Computed values

We ran GGA-PBEsol on Ho-substituted polar orthorhombic Hf0.5Zr0.5O2 with Ho on 18.8% of cation sites and 4.69% of the O sites vacant to compensate it (stress-free, one Hf13Zr13Ho6O61 SQS, monodomain, 1 = long axis, 3 = polarization direction with fluorite as the nonpolar reference) (remark: not checked against measurements; the polar phase is strongly distorted; a more distorted form of the stress-free polar phase is lower) and found that its elastic constant C44 is 46 GPa, its elastic constant C55 is 63 GPa and its elastic constant C66 is 75 GPa. When Sc- and W-codoped o-ZrO2 (Pca2₁), Sc at 6.25% and W at 3.12% of the cation sublattice (stress-free, one Zr29Sc2WO64 SQS, monodomain, 1 = long axis, 3 = polarization direction with fluorite as the nonpolar reference) is calculated with DFT-LDA (remark: not checked against measurements), the elastic constant C44 is 85 GPa, the elastic constant C55 is 90 GPa and the elastic constant C66 is 127 GPa.